Calculated properties

When a sulfur-for-arsenic substitution (S_As) in orthorhombic ordered InP0.75As0.25 (Amm2) (1 of 4 replaced) is calculated with PBE, the theoretical HOMO-LUMO gap is 0.000 eV. When a lead-for-indium substitution (Pb_In) in tetragonal ordered In0.5Ga0.5N (P-4m2) (-0.5% biaxial strain in the (001) plane (indexed on the ordered cell), 1 in 8) is calculated with PBE, the theoretical HOMO-LUMO gap is 0.000 eV. We ran PBEsol on a tin-for-antimony substitution (Sn_Sb) (site 2 of 2) in monoclinic ordered AlAs0.25P0.25Sb0.5 (Pm) (1 of 8 replaced) and found that its theoretical HOMO-LUMO gap is 0.000 eV. We ran PBEsol on a neutral boron monovacancy (V_B) in rhombohedral barium hexaboride (BaB6) (R-3m) ((111)-oriented, in-plane biaxial strain of +3%, supercell size 28 atoms) and found that its theoretical HOMO-LUMO gap is 0.000 eV. When Cl substituting for Se in chalcopyrite CuGaSe2 (I-42d) (6.25% Cl) is calculated with PBE, the theoretical HOMO-LUMO gap is 0.000 eV. We ran GFN1-xTB (tight binding) on triclinic Ge6Si (P1) and found that its theoretical HOMO-LUMO gap is 0.200 eV. We ran optB88-vdW on InGa2Al2Sb5 (R3m) and found that its theoretical HOMO-LUMO gap is 0.000 eV. We ran LDA on neutral interstitial arsenic (As_i) in triclinic In6P3As2Sb (P1) (supercell of 24 atoms) and found that its theoretical HOMO-LUMO gap is 0.000 eV.